{"compound": "Ca4Al5NiO13", "space_group": "P1", "system": "far pair", "method": "SevenNet-l3i5 (machine-learned potential)", "remark": "doubtful: the cell, or its vacuum, may be too small for this result", "defect pairing energy (negative when pairing is favourable) [eV]": 0.261}
{"compound": "CsKPdH₄ (100) surface", "space_group": "I4̄m2, no. 119", "system": "12.1 Å film", "method": "HISS+SOC", "calculated direct band gap [eV]": 4.264}
{"compound": "LaMnGe", "space_group": "P4/nmm, no. 129", "system": "neutral germanium-site vacancy (V_Ge), 24-atom cell", "method": "DFT-HSE06", "remark": "doubtful: the result may owe much to the strain of another method's geometry", "DOS within ~0.4 eV of E_F [states/eV per atom]": 0.439, "degree of spin polarisation around E_F [%]": -51.87}
{"compound": "PbFe₂HfO₆", "space_group": "Pmn2₁, no. 31", "method": "DFT-PBEsol", "remark": "not the ground state; doubtful", "volume per atom [Å3/atom]": 10.9}
{"compound": "Nb3Ru", "space_group": "Cmcm", "system": "(010) surface, 9.0 Å film", "method": "DFT-PBEsol", "E_vac − E_F [eV]": 4.44}
{"compound": "HfFeGe", "space_group": "P4/nmm, no. 129", "method": "MACE-MPA-0 (machine-learned potential)", "enthalpy of formation [eV/atom]": -0.53}
{"compound": "GaAl₆P₄As₃", "space_group": "R3m, no. 160", "system": "neutral aluminum-site vacancy (V_Al) (site 3 of 6), 42-atom cell", "method": "DFT-HSE06", "calculated largest spacing between adjacent energy levels near the Fermi level [eV]": 0.892, "calculated E_gap (HOMO-LUMO) [eV]": 0.371, "total spin magnetic moment of the cell [μ_B]": 3, "largest on-site spin moment [μ_B]": 0.405}
{"compound": "Cs2IBr3F2", "space_group": "I4mm", "method": "DFT-HSE06", "calculated VBM–CBM gap [eV]": 3.07}